Simulation summary

We ran r2SCAN meta-GGA on half-Heusler LiInSn and found that its formation energy per atom is -0.30 eV/atom.
We ran HSE06+D3 on NiHfS2Br2 in R-3m and found that its formation energy per atom is -1.35 eV/atom.